DFT results

Ba2Zn3In2 (space group No. 12), Ga_{Zn} defect (4-fold site), sublattice concentration 1/12
functional: PET-OMat-S (machine-learned potential)
ΔE_sub: -0.30 eV